reaction 5 Ti(CH3)2Cp2(g) + 9 SiH2Cl2(g) → Ti5Si3(s) + 10 CpH(g) + 6 SiHCl3(g) + 10/3 CH3CH2CH3(g) + 8/3 H2(g) / RPBE//rev-vdW-DF2 (remark: this method missed its lab check, putting depositions too far uphill) / reaction energy from total electronic energies: -2.35 eV / Gibbs free energy of reaction at 200 °C and 1 bar partial pressure of each gas: -7.42 eV / Gibbs free energy of reaction at 300 °C and 1 bar partial pressure of each gas: -8.51 eV / Gibbs free energy of reaction at 400 °C and 1 bar partial pressure of each gas: -9.55 eV
decomposition reaction W(C6H6)2(g) → W(s) + 2C6H6(g) / RPBE//rev-vdW-DF2 (remark: this method missed its lab check, putting depositions too far uphill) / reaction energy from total electronic energies: -2.88 eV / Gibbs free energy of reaction at 200 °C and 1 bar partial pressure of each gas: -3.61 eV / Gibbs free energy of reaction at 300 °C and 1 bar partial pressure of each gas: -3.77 eV / Gibbs free energy of reaction at 400 °C and 1 bar partial pressure of each gas: -3.92 eV
reaction Co(EtCp)2(g) + 2 SiH3CH3(g) → CoSi2(s) + 2 cyclo[C(CHCH3)CHCHCHCH](g) + 2/7 cyclo[C(CCH2)CHCHCHCH](g) + 43/7 H2(g) / optB88-vdW//rev-vdW-DF2 (remark: this method missed its lab check, putting depositions too far uphill) / reaction energy from total electronic energies: 2.87 eV / Gibbs free energy of reaction at 200 °C and 1 bar partial pressure of each gas: -1.00 eV / Gibbs free energy of reaction at 300 °C and 1 bar partial pressure of each gas: -1.65 eV / Gibbs free energy of reaction at 400 °C and 1 bar partial pressure of each gas: -2.31 eV
the reaction MoBr4(g) + 3/2 H2(g) → Mo(s) + 1/2 Br2(g) + 3 HBr(g) / RPBE//rev-vdW-DF2 (remark: this method missed its lab check, putting depositions too far uphill) / reaction energy from total electronic energies: 1.52 eV / Gibbs free energy of reaction at 200 °C and 1 bar partial pressure of each gas: 0.91 eV / Gibbs free energy of reaction at 300 °C and 1 bar partial pressure of each gas: 0.79 eV / Gibbs free energy of reaction at 400 °C and 1 bar partial pressure of each gas: 0.68 eV
reaction CoCp2(g) + 5 HCHO(g) → Co(s) + 5 C2H2(g) + 5 CO(g) + 5 H2(g) / r²SCAN+rVV10//rev-vdW-DF2 (remark: this method missed its lab check, putting depositions too far uphill) / reaction energy from total electronic energies: 13.05 eV / Gibbs free energy of reaction at 200 °C and 1 bar partial pressure of each gas: 5.59 eV / Gibbs free energy of reaction at 300 °C and 1 bar partial pressure of each gas: 4.30 eV / Gibbs free energy of reaction at 400 °C and 1 bar partial pressure of each gas: 2.99 eV